Computed values

Formula & Symmetry & Case & Theory & Remark & Result \\
\hline
magnesium oxide & Fm$\bar{3}$m & point defect $\mathrm{Re_{Mg}}$ & r²SCAN with HSE06 band edges & spin-orbit coupling matters here, and is left out; less sure for a partly filled d or f shell; the host's gap may be too narrow & double donor level (+2/+1) above E$_{v}$ 3.61 eV; double donor level (+2/+1) below E$_{c}$ 2.93 eV; donor level (+1/0) above E$_{v}$ 4.59 eV; donor level (+1/0) below E$_{c}$ 1.95 eV; acceptor level (0/-1) above E$_{v}$ 5.51 eV; acceptor level (0/-1) below E$_{c}$ 1.02 eV \\
GaAl$_{7}$N$_{8}$ & Cm & point defect $\mathrm{B_{i}}$, an ordered alloy & DFT-HSE06 & a lower state may be missing; the host's gap may be too narrow; this method missed its lab check & acceptor level (0/-1) above E$_{v}$ 3.93 eV; acceptor level (0/-1) below E$_{c}$ 1.30 eV \\
an extra Ag atom in amorphous As2Se3 & - & mean over cells' lowest sites & DFT-r2SCAN & not checked against measurements; a learned potential made the glass; the guest binds to a flaw of the glass in some cells & transition level (+1/-1) above E$_{v}$ 0.70 eV \\
m-hafnium oxide & - & point defect $\mathrm{V_{Hf}}$, net spin 1 μB at charge -1 and 0 μB at charge -2, in a metastable form at charge -1 & DFT-r2SCAN & one charge is never the lowest (negative U); this method missed its lab check & double acceptor level (-1/-2) above E$_{v}$ 1.23 eV; double acceptor level (-1/-2) below E$_{c}$ 3.35 eV \\
Mg_W defect in a free-standing 2H-WSe$_{2}$ monolayer & - & - & dielectric-dependent range-separated hybrid r²SCAN & such values missed their lab check & donor level (+1/0) above E$_{v}$ 0.38 eV; donor level (+1/0) below E$_{c}$ 2.20 eV; charge-state transition energy E(+1/0) on the absolute vacuum scale -5.39 eV; acceptor level (0/-1) above E$_{v}$ 1.19 eV; acceptor level (0/-1) below E$_{c}$ 1.39 eV; charge-state transition energy E(0/-1) on the absolute vacuum scale -4.58 eV \\
Ir_Mo defect in a free-standing 2H-MoTe$_{2}$ monolayer & - & - & rev-vdW-DF2 & such values missed their lab check & double donor level (+2/+1) above E$_{v}$ -0.41 eV; double donor level (+2/+1) below E$_{c}$ 1.52 eV; charge-state transition energy E(+2/+1) on the absolute vacuum scale -5.49 eV; donor level (+1/0) above E$_{v}$ 0.34 eV; donor level (+1/0) below E$_{c}$ 0.77 eV; charge-state transition energy E(+1/0) on the absolute vacuum scale -4.74 eV \\
O$_{2}$ incorporated substitutionally on the sulfur sublattice of a free-standing GaS monolayer & - & - & rev-vdW-DF2 & such values missed their lab check & acceptor level (0/-1) above E$_{v}$ 2.59 eV; acceptor level (0/-1) below E$_{c}$ -0.16 eV; charge-state transition energy E(0/-1) on the absolute vacuum scale -3.85 eV \\
β-silicon nitride & - & point defect $\mathrm{C_{i}}$, net spin 2 μB at charge 0 and 1 μB at charge -1 & DD-r²SCAN & - & acceptor level (0/-1) above E$_{v}$ 3.10 eV; acceptor level (0/-1) below E$_{c}$ 3.86 eV \\